Computed values

According to DFT (PBE), Au2GaSn2Bi [P-4m2] (remark: doubtful) has an electronic DOS in a window of about ±0.4 eV centered on the Fermi energy of 0.499 states/eV per atom.

According to DFT (PBE), TaTiSi<sub>2</sub> [Cmmm] has an electronic DOS in a window of about ±0.4 eV centered on the Fermi energy of 0.543 states/eV per atom.

According to SCAN, Mg<sub>3</sub>ZnSe<sub>2</sub>S<sub>2</sub> [P4/mmm] (remark: doubtful) has an electronic DOS in a window of about ±0.4 eV centered on the Fermi energy of 0.023 states/eV per atom.

According to r2SCAN+rVV10, a Co<sub>Ni</sub> center (site 1 of 2) in TiPtNi<sub>2</sub>Si<sub>4</sub> [Pm] (site fraction 1/8) has an electronic DOS in a window of about ±0.4 eV centered on the Fermi energy of 0.509 states/eV per atom.

According to DFT-LDA, a P<sub>S</sub> center (next to 3 Sn) in MoSn<sub>3</sub>S<sub>8</sub> [R-3m] (site fraction 1/16) (remark: doubtful: the average over energy may be far from the value at the Fermi level itself, and can even change the other way) has an electronic DOS in a window of about ±0.4 eV centered on the Fermi energy of 0.460 states/eV per atom.

According to DFT (PBEsol), Cu substituting for Ni (next to 6 Al and 7 Ni) in Ni5Al3 [Cmmm] (under -2% of biaxial strain in the (001) plane ({110} on the underlying tetragonal axes), 10% Cu) has an electronic DOS in a window of about ±0.4 eV centered on the Fermi energy of 0.475 states/eV per atom.

According to DFT-LDA, a Si<sub>In</sub> center (next to 4 Sb) in In<sub>2</sub>Ga<sub>4</sub>AsSb<sub>5</sub> [Pm] (site fraction 1/4) (remark: doubtful) has an electronic DOS in a window of about ±0.4 eV centered on the Fermi energy of 0.134 states/eV per atom.

At the DFT (PBE) level, a neutral Ge-on-Pd antisite (site 1 of 2) in PdNiGeSi [Pm] (32-atom cell) shows an electronic DOS in a window of about ±0.4 eV centered on the Fermi energy of 0.331 states/eV per atom.

At the DFT (PBEsol) level, WC-type HfN shows an electronic DOS in a window of about ±0.4 eV centered on the Fermi energy of 0.623 states/eV per atom.

According to DFT (PBEsol), a C<sub>Al</sub><sup>0</sup> center in Ta<sub>3</sub>AlC<sub>2</sub> MAX phase (48-atom supercell) has an electronic DOS in a window of about ±0.4 eV centered on the Fermi energy of 0.247 states/eV per atom.

At the AM05 level, a V<sub>Al</sub><sup>0</sup> center in SrCaAl<sub>2</sub>O<sub>6</sub> [P4/mmm] (30-atom supercell) (remark: doubtful) shows an electronic DOS in a window of about ±0.4 eV centered on the Fermi energy of 0.379 states/eV per atom.

According to DFT (PBEsol), a V<sub>Ta</sub><sup>0</sup> center in ZrTaC<sub>2</sub> [R-3m] (28-atom supercell) has an electronic DOS in a window of about ±0.4 eV centered on the Fermi energy of 0.262 states/eV per atom.

At the PBE+D3(BJ) level, a Vac<sub>Se</sub><sup>0</sup> center (next to 3 V) in VTaSe<sub>4</sub> [P-6m2] (24-atom supercell) shows an electronic DOS in a window of about ±0.4 eV centered on the Fermi energy of 0.617 states/eV per atom, a net μ<sub>spin</sub> per cell of 0.007 Bohr magnetons and a largest local spin magnetic moment μ<sub>spin</sub> of 0.001 Bohr magnetons.

At the r2SCAN+D3(BJ) level, a V<sub>Se</sub><sup>0</sup> center (site 3 of 4) in NbMo<sub>3</sub>Se<sub>8</sub> [Pmm2] (24-atom supercell) shows an electronic DOS in a window of about ±0.4 eV centered on the Fermi energy of 0.351 states/eV per atom.

At the r2SCAN meta-GGA level, ordered Al<sub>0.75</sub>In<sub>0.25</sub> [I4/mmm] shows an electronic DOS in a window of about ±0.4 eV centered on the Fermi energy of 0.393 states/eV per atom and a ΔH<sub>mix</sub> from the I4/mmm end members In and Al of 173.2 meV/atom.

At the DFT (PBEsol) level, an Al<sub>Ga</sub> center in CuGaSe<sub>2</sub> [P3m1] (site fraction 1/9) shows an electronic DOS in a window of about ±0.4 eV centered on the Fermi energy of 0.206 states/eV per atom.